Compound, Case, Functional, Remark, per-cell infrared absorption intensity for light polarized normal to the surface [km/mol]
α-cristobalite SiO2(101) with 4.9 single silanols per nm², "band of the Si-O stretch of OH bonded to Si (mixed with the bend of OH bonded to Si; motion of the slab's own bonds; 6 modes per cell) at the reacting site before the step O-H* + HfCp2Me2 → O-Hf(C5H5)2Me* + CH4, 1.6 nm² cell", DFT-PBEsol, not checked against measurements, 380